Simulation summary

When CdTe in P3m1 is calculated with DFT-PBEsol, the lowest zone-center optical phonon frequency (negative if imaginary) is 12.14 cm-1.
We ran PET-OMat-S (machine-learned potential) on MgVO3 in Cmcm and found that its lowest zone-center optical phonon frequency (negative if imaginary) is 91.44 cm-1.
We ran PET-MAD-S 1.6 (machine-learned potential) on monoclinic AgBiCl6K in C2 and found that its lowest zone-center optical phonon frequency (negative if imaginary) is 29.24 cm-1.
We ran hybrid DFT (HSE06) on rhombohedral F6NiSn in R-3 (-2% [0001] uniaxial strain) and found that its lowest zone-center optical phonon frequency (negative if imaginary) is 93.94 cm-1.
When hexagonal BaGe2Pt3 in P6/mmm is calculated with DFT-PBEsol, the lowest zone-center optical phonon frequency (negative if imaginary) is 37.74 cm-1.
We ran hybrid DFT (HSE06) on monoclinic CdHgSSe3Zn2 in Cm ((001)-plane biaxial strain: -1.5%) and found that its lowest zone-center optical phonon frequency (negative if imaginary) is 27.90 cm-1.
When trigonal Al2O6W in P-31m ((0001)-plane biaxial strain: -2.4%) is calculated with DFT-PBEsol, the lowest zone-center optical phonon frequency (negative if imaginary) is 264.9 cm-1, the ⟨ε∞⟩ is 5.288, the static refractive index n(0) averaged over directions is 2.300 and the birefringence Δn (ne − no) is 0.236.
When hexagonal Sc3Si5 in P-62m is calculated with MACE-MPA-0 (machine-learned potential), the lowest zone-center optical phonon frequency (negative if imaginary) is 126.0 cm-1.